ZrBr2Cl in Amm2, neutral Br vacancy (site 2 of 3), 32-atom cell, from the pure elements by r2SCAN+rVV10 (remark: doubtful: it includes the strain energy of another functional's geometry) -> defect formation energy 4.21 eV
LaCu2P2, (10-11) film, about 12 Å thick (on the ordered crystal's own axes), with Gd for the outermost La by HSE06 -> magnetic moment 0.71 Bohr magnetons per atom
ilmenite NiTiO3 in R-3 by PBEsol+DMFT (remark: not the ground state) -> largest persistent d-electron local moment in the paramagnet 1.837 Bohr magnetons, largest equal-time local magnetic moment of any d shell 1.883 Bohr magnetons
ZrNb3C3 in R3m, Zr-site Hf, 1 in 4 by r²SCAN -> mean density of states in a window of roughly ±0.4 eV centred on EF 0.520 states/eV per atom
GeBi2Te4 in R-3m, Ge-site Ta, 1 in 4 by rVV10 -> ΔE_sub 1.77 eV
FeNbF6 in Fm-3m, neutral Fe vacancy, 32-atom cell by r²SCAN -> average outward breathing displacement of the defect's nearest neighbours 0.129 Å, largest host-atom relaxation distance 0.129 Å
La2Ag4ZnGa3 in P-4m2, neutral Ga-on-Ag antisite (site 1 of 3), 30-atom cell, from the pure elements by HSE06 (remark: doubtful: it includes the strain energy of another functional's geometry) -> defect formation energy -0.82 eV
TaWMo2N4 in C2, neutral W-on-Mo antisite (site 2 of 2), 24-atom cell by r2SCAN+SOC -> mean density of states in a window of roughly ±0.4 eV centred on EF 0.493 states/eV per atom
Sr2AlNbO6 in Fm-3m, Al-site Ru, 1 in 4 by TM (remark: doubtful: it includes the strain energy of another functional's geometry) -> ΔE_sub 6.41 eV
TiPd in P4/mmm by HSE06 -> theoretical band gap 0.00 eV
Zr2Pd4ZnAl in P-3m1 by r²SCAN -> mean density of states in a window of roughly ±0.2 eV centred on EF 0.613 states/eV per atom
K2CuVS4 in Fddd, (100) surface, 6.7 Å film by r²SCAN -> E_surf 0.93 J m⁻²
Ti4N3 in R-3m by MACE-MPA-0 (machine-learned potential) (remark: doubtful: the cell is unstable against strain in DFT) -> bulk modulus B 219 GPa
rock-salt GaN by r2SCAN+D3(BJ) -> theoretical band gap 1.07 eV; vs experimental value: GaN (hexagonal, P63mc): band gap = 3.44 eV (298 K)
NiIn2Te4 in I-4, neutral Te-on-In antisite (site 1 of 2), 35-atom cell, from the pure elements by LDA (remark: doubtful: it includes the strain energy of another functional's geometry) -> defect formation energy 1.26 eV
CaAu2Al in P6_3/mmc, Ca-site Hf, 1 in 8 by HSE06 (remark: doubtful: it includes the strain energy of another functional's geometry) -> ΔE_sub 0.77 eV
YFeB(101) in P4/nmm, 12.7 Å film by HSE06 (remark: doubtful: it includes the strain energy of another functional's geometry) -> E_surf 1.75 J m⁻²
W3MoSe3Te5 in P3m1, W-site Pt (next to 6 Se), 1 in 9 by r2SCAN+rVV10 (remark: doubtful: the moment doesn't fit the electron count, so bands are partly filled on this k-mesh) -> net spin magnetisation per cell 1.862 Bohr magnetons, largest on-site spin moment 0.632 Bohr magnetons
Ag2HfCl6, Ag-site Zn in a sheet, 1 in 8 by HISS -> EA 3.69 eV
Ti3MoSi4(010) in Cmc2_1, 9.9 Å film by MACE-MPA-0 (machine-learned potential) -> E_surf 2.40 J m⁻²
MgRh2Ni in I-4m2, neutral N interstitial defect, 32-atom cell by r²SCAN (remark: doubtful: the average over energy may be far from the value at the Fermi level itself, and can even change the other way) -> mean density of states in a window of roughly ±0.4 eV centred on EF 1.009 states/eV per atom
YAuSi(11-20) in P-6m2, 8.5 Å film by LDA (remark: doubtful: it includes the strain energy of another functional's geometry) -> E_surf 1.64 J m⁻²
Nb8Ir in Fmmm by HSE06 -> theoretical band gap 0.00 eV
Hg3STe2(100) in Imm2, 4.5 Å film by r²SCAN -> E_surf 0.12 J m⁻²